diffusion of the pair of substitutional Cl and a vacancy on Co sites along the coincidence interface of Si-terminated CoSi2(111) with Si-terminated 3C-SiC(111), 9:13 surface unit cells, twist angle 13.9°, in-plane strain in SiC of 1.5% and 1.5% by RPBE (remark: the same calculation in r2SCAN missed its lab check; an idealized interface; a path might leave an antisite behind; a lower path may exist) → migration barrier Em, [-101] direction 2.59 eV, migration barrier Em, [1-21] direction 2.59 eV, lowest-direction migration energy relative to bulk 0.23 eV, migration barrier in the easiest direction minus the bulk's, plus the segregation energy -2.05 eV
hafnium mononitride in Fm-3m, no. 225, Fe_{i} diffusion by optB86b-vdW on r2SCAN geometries (remark: not checked against measurements) → migration energy for three-dimensional diffusion 0.22 eV, highest saddle-point energy along the Fe diffusion path relative to bulk Fe 7.15 eV, energy cost of the true interstitial over the most stable form, where it replaces a host atom on its site 0.00 eV, direct interstitial hopping barrier (no intermediate substitutional configuration) 0.22 eV
rutile germania in P4_2/mnm, no. 136, germanium-vacancy-assisted migration of germanium-site niobium, path: the lowest for long-range travel along one line, charge -3 by PBEsol (remark: not checked against measurements) → activation energy for migration 3.91 eV
TiSi in Pnma, Ta migration by the vacancy mechanism, on Ti's site, paired with a vacancy of Ti, axes b < c < a by PBEsol on r2SCAN geometries (remark: not checked against measurements; activation energies built on it missed their lab check) → activation energy for migration in the [010] direction 4.01 eV, upper bound on the migration barrier for three-dimensional diffusion 4.51 eV, maximum saddle-point energy of the dopant-moving jumps, with the lowest dopant–vacancy pair as zero 4.01 eV
divanadium nitride in P-31m, no. 162, Au_{i} diffusion by PBEsol on r2SCAN geometries (remark: not checked against measurements) → migration energy in the (001) plane 2.26 eV, migration energy for three-dimensional diffusion 3.17 eV, highest saddle-point energy along the Au diffusion path relative to bulk Au 8.49 eV
AlIr in Pm-3m, no. 221, vanadium diffusing by the vacancy mechanism, substitutional on the Ir site, paired with V_Ir by optB86b-vdW on r2SCAN geometries (remark: not checked against measurements; an upper bound; activation energies built on it missed their lab check) → migration energy for three-dimensional diffusion 4.64 eV, maximum saddle-point energy of the dopant-moving jumps, with the lowest dopant–vacancy pair as zero 3.10 eV
diffusion of the pair of substitutional Ru and a vacancy on Ti sites along the (011) twin boundary in C54 TiSi2, with a the shortest axis and c the longest by r2SCAN (remark: not checked against measurements; a path might leave an antisite behind) → migration barrier Em, [100] direction 4.38 eV, lowest-direction migration energy relative to bulk -0.10 eV, migration barrier in the easiest direction minus the bulk's, plus the segregation energy -0.48 eV
diffusion of the pair of substitutional Co and a vacancy on Si sites along the (114)[1-10] symmetric tilt grain boundary in C11b WSi2 by PBEsol (remark: not checked against measurements) → migration barrier Em, [1-10] direction 2.37 eV, migration barrier Em, [22-1] direction 4.39 eV, lowest-direction migration energy relative to bulk 1.99 eV, migration barrier in the easiest direction minus the bulk's, plus the segregation energy -2.73 eV